{"formula": "Mg2AsI", "sg": "P3m1", "case": "-2.25% biaxial strain in the (10-10) plane, other dimensions held", "xc": "r2SCAN0", "calculated minimum direct band gap [eV]": 3.720}
{"formula": "rock-salt SrSe", "sg": "Fm-3m", "xc": "GW (G0W0@PBE)", "calculated minimum direct band gap [eV]": 4.129, "expt.": "smallest direct gap 4.47 eV (NaCl structure, 2 K, at X)"}